Simulation summary

formula  case  functional  remark  stable charge with the Fermi level at the VBM of GaN [e]  stable charge with the Fermi level at the CBM of GaN [e]
Si dangling bond with three N back-bonds and added SH near the Si3N4 interface on the polar faces of GaN  a-Si3N4/GaN(000-1) N-face, interface 2, 1.0 Å into the a-Si3N4  DFT (r2SCAN)  one site in one model; shallow levels aren't counted; a lower structure may be missing; the passivant also bonds to other atoms; the passivant doesn't stay bonded at the defect; the defect moves or rebonds away from this site; a nearby site is lower; a lower state of another sort isn't counted  3  0.00
Ga vacancy near the Al2SiO5/GaN(0001) interface  distance from interface 1 3.5 Å, within GaN, (0001) Ga-face in contact with Al2SiO5  TASK  one site in one model; shallow levels aren't counted; the defect moves or rebonds away from this site; includes a wider rearrangement of the stack  4  -3
an O vacancy with added 2 F near the interface of SiO2 on GaN(1-100)  0.7 Å into the amorphous SiO2 from interface 1  HISS  one site in one model; shallow levels aren't counted  1  0.00
O on N's site with added H near the interface of Al2O3 on GaN(0001)  distance from interface 2 6.2 Å, within GaN, (000-1) N-face in contact with Al2O3  TASK  one site in one model; shallow levels aren't counted; the passivant doesn't stay bonded at the defect  2  0.00
H interstitial near where HfO2 meets the (0001) face of GaN  interface 2: HfO2 on the (000-1) N-terminated face of GaN, site 0.1 Å into the GaN, bonded to 1 N at q = +1, to 3 Hf at q = -1  hybrid DFT (HSE06)  one site in one model; shallow levels aren't counted; includes a wider rearrangement of the stack  1  -1